v2-sregTM predicts that Y$_3$Sc$_3$AsS$_5$ (space group No. 8) has a calculated VBM–CBM gap of 0.00 eV.
GGA-PBEsol predicts that karrooite (magnesium dititanate) (space group No. 63) (under biaxial strain of -0.8% in the (010) plane) has a calculated VBM–CBM gap of 2.80 eV. When unstrained MgTi2O5 (Cmcm) is measured, the band gap is 3.6 eV (298 K).
mBEEF gives C$_8$H$_{12}$S$_4$ (space group No. 2) (under 1.5 GPa pressure) a calculated VBM–CBM gap of 1.74 eV.
DSH predicts that BaSrBi4O12 (space group C2/m) has a calculated VBM–CBM gap of 3.77 eV.
HSE predicts that Sr$_2$HfZrSb$_4$ (space group No. 10) has a calculated VBM–CBM gap of 0.00 eV.
r2SCAN-L gives Zr$_6$FeBi$_2$ (space group No. 189) a calculated VBM–CBM gap of 0.00 eV.
PBEsol+DMFT predicts that KMn$_2$S$_2$ (space group No. 139) has a calculated VBM–CBM gap of 0.00 eV.
r2SCAN+D4 predicts that As$_2$OS$_2$ (space group No. 12) has a calculated VBM–CBM gap of 1.66 eV.